{"formula": "bare monoclinic HfO2(-111)", "case": "surface Hf atom (bonded to 6 O, and to C of the adsorbate; 0.8 Å below the adsorbate-free surface's top heavy atom) beside intact adsorbed InMe3, coverage 0.76 per nm²", "xc": "HSE06 ΔSCF on r2SCAN+rVV10 geometries", "remark": "its lab check passed, but had no case like this; its calibration, in a metal, may not carry over; less sure for a transition metal in a compound", "binding energy Eb of the hafnium 4f7/2 level with respect to the vacuum level of the surface without adsorbates (calibrated to one measured line) [eV]": 21.61}
{"formula": "one gold atom on an unsupported 1T-HfSe2 monolayer with two selenium vacancies, one on each side, at the closest possible distance", "xc": "RPBE on r2SCAN+rVV10 geometries", "remark": "the same calculation in r2SCAN+rVV10 missed its lab check; the empty opening is metastable", "−ΔE_ads at the most stable site, relative to the free atom [eV]": 3.57, "saddle-point energy for passing through, measured from the free-atom limit [eV]": -2.53, "energy at the most stable site relative to an adatom on the pristine sheet [eV]": -2.99, "ETS for penetration vs. adatom on the pristine sheet [eV]": -1.94}